Computed values

We ran DFT-r2SCAN on V4Ru5Ir (C2/m, no. 12) and found that its interband part of Im ε(ω) at a photon energy of 3 eV is 37 and its interband part of Im ε(ω) at a photon energy of 5 eV is 10.
We ran DFT-r2SCAN on CaNi3Ga2 (P6/mmm, no. 191) (remark: metallic, and in good metals electrons carry most of the heat) and found that its Wiedemann–Franz estimate of κ_e at room temperature is 67 W m⁻¹ K⁻¹, its B/G ratio is 1.76, its speed of sound (longitudinal) is 5.65 km s⁻¹, its transverse elastic wave velocity v_t is 3.21 km s⁻¹, its Debye-averaged speed of sound is 3.57 km s⁻¹, its θ_Debye is 433 K and its minimum lattice contribution to the thermal conductivity is 1.1 W m⁻¹ K⁻¹.
When C6H6N2O (P21/c) is calculated with r²SCAN+rVV10 shifted to the HSE06 gap, the long-wavelength index of refraction is 1.74, the electronic dielectric constant is 3.04, the refractive index at 589 nm is 1.78, the Δn (long-wavelength limit) is 0.264, the birefringence at 589 nm is 0.286 and the Abbe number is 28.
We ran DFT-r2SCAN on Mg2SiO4 (I-42d, no. 122) and found that its 3p-projected electron count per Si site in the occupied bands is 0.9, its band center ε_3p − E_VBM of occupied Si states is -3.73 eV, its 2p-projected electron count per O site in the occupied bands is 5.3 and its band center ε_2p − E_VBM of occupied O states is -2.11 eV.